Computed values

Q: What does HSE06 hybrid DFT give for a (10$\bar{1}$0) slab of scandium silver indium oxide ScAg$_{2}$InO$_{4}$ in P$\bar{3}$m1 (11.2 Å thick film)?
A: The electron affinity is 4.07 eV.